Task: estimate the GGA-PBEsol result for Ga4P3Sb (space group P-43m).
Answer: lowest optical phonon at the zone centre (negative if imaginary) 76.50 cm⁻¹, mean lattice thermal conductivity at 300 K 27.93 W/(m K) and mean lattice thermal conductivity at 300 K with a single isotope of each element 28.98 W/(m K)

Q: What does r²SCAN give for HgGePAs (space group I212121)?
A: The lowest optical phonon at the zone centre (negative if imaginary) is 31.20 cm⁻¹, the mean lattice thermal conductivity at 300 K is 1.794 W/(m K) and the mean lattice thermal conductivity at 300 K with a single isotope of each element is 1.804 W/(m K).